Computed values

At the r2SCAN+rVV10 level, the reaction Ru(dmbd)(CO)3 → Ru(dmbd)(CO)2* + CO* (dissociative adsorption; dmbd = 2,3-dimethylbutadiene) on unpassivated Ru(0001) surface (surface cell area 1.01 nm²) shows a qB(reacting C, TS) of 0.70 e.
At the r2SCAN+rVV10 level, the reaction Hf(NEtMe)4 → C12H31HfN4* + H* (by C-H scission; Hf(NEtMe)4 = tetrakis(ethylmethylamido)hafnium) at a full inhibitor layer of butylphosphonic acid (bound by BuPO3H2 → PC4H10O3* + ½ H2; 5.4 per nm²), less one molecule per cell, on clean (110) facet of W (1.48 nm² surface unit cell) (remark: an unconfirmed saddle; the reference layer relaxed to a lower form) shows a QTAIM charge of the reacting C atom at the transition state of -0.22 e and a QTAIM charge of the reacting H atom at the transition state of -0.22 e.
At the r2SCAN+rVV10 level, the reaction O-SiMe2(NMe2)* + NH2 → O-SiMe(NMe2)(CH2)* + NH3 (hydrogen abstraction by a radical; following O-H* + SiMe2(NMe2)2 → O-SiMe2(NMe2)* + HNMe2; the grafted Si is bonded to one O of the surface) on alpha-cristobalite SiO2 (101) surface, single silanol coverage 4.9 /nm² (surface cell area 1.63 nm²) shows a qB(reacting C, TS) of -0.90 e, a qB(reacting H, TS) of 0.26 e and a qB(reacting N, TS) of -0.86 e.
According to r2SCAN+rVV10, the reaction aniline → C6H6N* + H* (by C-H scission) on clean (110) facet of Mo (1.12 nm² surface unit cell) has a QTAIM charge of the reacting C atom at the transition state of -0.41 e and a QTAIM charge of the reacting H atom at the transition state of -0.16 e.